Simulation summary

Ca5Ag5Zn2 (C2/m, monoclinic) | r2SCAN meta-GGA | resistivity–mean free path product along the worst axis: 24.6 ×10⁻¹⁶ Ω m²
MgGa2TeSe6 (C2/c, monoclinic) | r2SCAN+rVV10 | cell volume per atom: 25 A^3/atom
In6Ga5Sn (C2/m, monoclinic) | r2SCAN meta-GGA | mean Bader charge on indium atoms: 0.17 e | mean Bader charge on gallium atoms: -0.18 e | mean Bader charge on tin atoms: -0.09 e
ZrZnGe (Pnma) | r2SCAN meta-GGA | absorption cross section per particle volume (C_abs/V) for a small sphere immersed in water, 400 to 700 nm: 12 μm²/μm³ | absorption cross section per particle volume (C_abs/V) for a small sphere immersed in water, 700 to 1350 nm: 4.7 μm²/μm³